BaMg2PtIn [I4mm] by DFT (r2SCAN) => imaginary part of the interband dielectric function at 3 eV 6.6, imaginary part of the interband dielectric function at 5 eV 4.4
As2PdRhSr [I-4m2] by DFT (r2SCAN) => imaginary part of the interband dielectric function at 0.5 eV 60, imaginary part of the interband dielectric function at 0.75 eV 30, imaginary part of the interband dielectric function at 1 eV 15, imaginary part of the interband dielectric function at 1.25 eV 14, imaginary part of the interband dielectric function at 1.5 eV 14, imaginary part of the interband dielectric function at 2 eV 10